DFT results

Crystal, System, Functional, Wiberg bond order (WBO) of the indium–phosphorus bond to the leaving group, Central In atomic charge (IAO) [e], IAO-derived partial atomic charge on the P being displaced [e]
"In(OH)₂(H₂O)-PH₂ (InP cluster model), second intermediate of In-P bond oxidation by H₂O₂ in aqueous solution", "2 further explicit waters, etchant at 1 mol/L, multistep oxidation; at this point: with the bond whole and a new group other than water on the metal after the oxidant has split", ωB97M-V/SMD//B3LYP-D4, 0.68, 1.38, 0.86